PBEsol run on Nb3W2Mo (space group P4mm), neutral W vacancy (14-fold site), 24-atom cell finished: density of states within about 0.4 eV of the Fermi level = 0.820 states/eV per atom
LDA run on tetragonal Mg5LaAg4 (space group P4/mmm) finished: density of states within about 0.4 eV of the Fermi level = 0.434 states/eV per atom
HSEsol run on hexagonal ZrCoC (space group P-62m), neutral C_i defect, 27-atom supercell finished: density of states within about 0.4 eV of the Fermi level = 0.198 states/eV per atom, spin polarisation near the Fermi level = 48.58 %, net spin moment of the cell = 10.07 μB, largest spin moment on one atom = 1.521 μB
r2SCAN run on rhombohedral VTa2NbC4 (space group R3m), neutral Vac_V defect, 32-atom supercell finished: density of states within about 0.4 eV of the Fermi level = 0.331 states/eV per atom